First-principles data

compound  space group  case  method  remark  result
HCHO(a) → HCO(a) + H(a) on Ru(0001) precovered with 1.3 1,5-COD/nm²  -  1.59 nm² cell, cod: 1,5-cyclooctadiene  r2SCAN+rVV10//rev-vdW-DF2  the same calculation in rev-vdW-DF2 missed its lab check on clean surfaces' barriers  forward activation barrier from the adsorbed reactant 0.26 eV; reverse activation barrier from the separately adsorbed products 0.67 eV
initially bare tetragonal SrTiO3(001), TiO2-ended, after replacing 5.0 O per nm² by S  -  A = 1.21 nm² per surface cell  r2SCAN+rVV10  a rebuilt layer, which a real surface needn't reach; from a provisional projection  initial mean ICOHP of the Sr–O back bonds that survive modification, for surface Sr that ends up lifted and bonded to 4 added S -0.69 eV; avg. intact Sr-O back-bond ICOHP (after modification, lifted surface Sr bonded to 4 added S) -0.31 eV
diamond cubic Si  Fd-3m, no. 227  germanium–sulfur defect pair (Ge_Si–S_Si), spin magnetic moments of 1 and 0 μB in charge states +1 and 0, respectively  r²SCAN  such energies were too low in their lab check  vertical luminescence energy for conduction-band electron capture, initial defect charge +1 0.13 eV; E_abs for electron photoemission to the conduction band from q = 0 (vertical) 0.19 eV; vertical photoluminescence energy for hole capture at charge 0 0.59 eV; E_abs for hole photoemission to the valence band from q = +1 (vertical) 0.64 eV
SiH3Cl adsorbed on Si-terminated MnP-type RhSi(011) (axes b < a < c) precovered with 12.6 Si per nm²  -  1.58 nm² cell  r2SCAN+rVV10//rev-vdW-DF2  the same calculation in rev-vdW-DF2 missed its lab check on clean surfaces; the search may have missed a lower arrangement of the layer  adsorption energy (negative values indicate binding) -0.36 eV
reactant complex of the gas-phase protolysis Rh(cod)Cp + HBr → Rh(cod)Br + CpH  -  singlet; cod: 1,5-cyclooctadiene  ωB97M-V//ωB97X-D3(BJ)  not checked against measurements  ΔH_298 with respect to the isolated reactants -27.5 kJ mol⁻¹
hydroxylated (-111) surface of monoclinic HfO2 with 2.3 terminal and 2.3 bridging OH groups per nm²  -  O atom (in C8H10O2Ru; bonded to C) of the adsorbed product of the step Ru(dmbd)(CO)3 → Ru(dmbd)(CO)2* + CO (dmbd = 2,3-dimethylbutadiene), 0.76 nm⁻² coverage  PBEsol ΔSCF on r2SCAN+rVV10 geometries  not checked against measurements; the product may have lower forms  core-level O 1s binding-energy shift (relative to O bonded to C in gaseous Ru(dmbd)(CO)3) -1.07 eV
the reaction Al(CH3)3* → Al(CH3)2* + CH3* on Mo(110) precovered with 5.3 Cl per nm²  -  1.12 nm² cell  optB88-vdW//rev-vdW-DF2  the same calculation in rev-vdW-DF2 missed its lab check on clean surfaces' barriers; the layer rearranges into a higher form than its reference, and a lower one may exist  TS energy vs. gas-phase reactant -0.97 eV
ordered GeSe0.25S0.75  P-1, no. 2  fluorine at the selenium position (F_Se), atomically ordered alloy  r2SCAN+rVV10  -  Bader charge of the F atom in charge state +1 -0.77 e; Bader charge of the F atom in charge state -1 -0.79 e
wurtzite ZnO  P63mc  Ag on Zn's site next to interstitial H, charge +1, spin 1/2, about Cs symmetry, nucleus: Zn with 4 O at 1.94 to 2.01 Å, 3.03 Å from the atom with the most spin, mean of 2 alike  HSE06  sensitive to the k-mesh; the isotropic part lacks core polarization  ⁶⁷Zn A-tensor principal value closest to zero -5.20 MHz; ⁶⁷Zn principal hyperfine coupling constant (intermediate in magnitude) -7.19 MHz; largest-magnitude principal value of the ⁶⁷Zn hyperfine tensor -8.42 MHz
ordered Mg0.25Zn0.75Se  P-43m, no. 215  nickel at the zinc position (Ni_Zn), atomically ordered alloy  DD-RSH-CAM  this method missed its lab check  single stable charge state of the dopant 0.00 e
TiN  Fm-3m, no. 225  random substitution of nitrogen by boron, N-site fraction 6%, overall site fraction 2.9/100  PBEsol  -  Fermi-level DOS per atom 0.39 states/(eV atom)
α-quartz SiO2  P3221  Ge on Si's site next to Sn on Si's site, charge -1, spin 1/2, about C1 symmetry, nucleus: O with 1 Ge at 1.71 Å and 1 Sn at 2.08 Å, 2.08 Å from the atom with the most spin  PBEsol on HSE06 geometries  a lower, rearranged state exists  ¹⁷O isotropic hyperfine coupling constant -109 MHz; anisotropic ¹⁷O hyperfine coupling constant b (A∥ = a + 2b) -37.0 MHz; spin density integrated over the atom's Voronoi cell 0.232 electrons
β-Si3N4(0001) with 6.0 NH2 and 6.0 NH per nm²  -  band of the N-H stretch of weakly hydrogen-bonded NH bonded to two Si (2 modes per cell) at the reacting site before the step N-H* + B2H6 → N-B2H5* + H2, 1.5 nm² cell  r2SCAN+rVV10  not checked against measurements  absolute IR intensity A per cell (E-field perpendicular to the surface) 22 km/mol
La/Ta-codoped Hf0.5Zr0.5O2 in the antipolar Pbca phase, 6.25 cation% La and 6.25 cation% Ta  -  polar-phase (001) in-plane lattice, ε∥ = -2%, this phase in its lowest-energy epitaxial orientation, single quasirandom Hf14Zr14La2Ta2O64 supercell  r²SCAN  not checked against measurements  ΔE vs. polar Pca21 film -38.7 meV per formula unit
HCl-dosed clean amorphous InGaZnO4, 7.7 HCl/nm²  -  recoil ejection of ZnCl from the surface, ZnCl (bridging ligands included) given a 5.208 eV kick normal to and out of the surface, 1 Zn-O, 2 Zn-Cl and 1 Cl-Zn bonds to the surface, Zn lying 0.91 Å below the top atom, 1.16 nm² lateral cell, 0 K, one MD run, desorbing fragment = kicked atoms with retained ligands, minus any that broke loose  r2SCAN molecular dynamics  may be off, as the trajectory didn't conserve energy well; a learned potential made the glass  upward displacement of the departing fragment at t = 227.8 fs 3.50 Å; upward displacement of the departing fragment at t = 284.8 fs 4.00 Å
Os2Al3  I4/mmm, no. 139  freestanding [100]-oriented nanowire, 1.34 nm in diameter,, 32 atoms per unit cell, composition Al19Os13, T = 300 K, transport along the wire axis  r²SCAN  not checked against measurements; magnetic here, unlike the bulk, perhaps spuriously; functionals differ widely on its moments; its moments gain little, and may vanish with more k-points  ballistic conductance Gb 10.5 G₀; ballistic conductance per unit area 0.580 ×10¹⁵ S/m²; ballistic G/A as a fraction of the bulk value 1.09; σ/σ_bulk in the constant relaxation time approximation with τ = τ_bulk 0.826; majority-spin fraction of the ballistic conductance 50 %